Simulation summary

monoclinic Ru3Ni2Cu in C2, No. 5
functional: rVV10
remark: doubtful: it includes the strain energy of another functional's geometry
E_form: 0.20 eV/atom

trigonal SrMg2F6 in P-31m, No. 162
functional: HSE06
remark: doubtful: it includes the strain energy of another functional's geometry
E_form: -3.83 eV/atom

rhombohedral Hf2Nb2Ti3C7 in R-3m, No. 166
functional: PBEsol
E_form: -0.85 eV/atom

KRb2TiCl6 in R-3
functional: r²SCAN+D3(BJ)-ATM
remark: doubtful: it includes the strain energy of another functional's geometry
E_form: -2.20 eV/atom

trigonal TiNi3Zn2 in P-3m1, No. 164
functional: PBEsol
E_form: -0.36 eV/atom

rhombohedral Mo2Ru4CuAl in R-3m, No. 166
functional: BEEF-vdW
remark: doubtful: it includes the strain energy of another functional's geometry
E_form: -0.14 eV/atom

monoclinic WMoS2Te2 in P2/m, No. 10
functional: PET-OMAD-S+D3(BJ) (machine-learned potential)
E_form: -0.54 eV/atom

IrFe8 in I4/mmm
functional: PET-OMat-S (machine-learned potential)
E_form: 0.06 eV/atom

tetragonal WRu2 in I41/amd, No. 141
functional: MACE-MPA-0 (machine-learned potential)
E_form: 0.00 eV/atom

cubic Ca3FeO4 in Pm-3m, No. 221
functional: r2SCAN
remark: doubtful: the run may have ended in a false, metastable or unconverged electronic or spin state
E_form: -2.61 eV/atom

IrSbP in P21/c
functional: HSE06
E_form: -0.75 eV/atom

monoclinic CdGa4O7 in C2/c, No. 15
functional: HSE06
remark: doubtful: it includes the strain energy of another functional's geometry
E_form: -1.86 eV/atom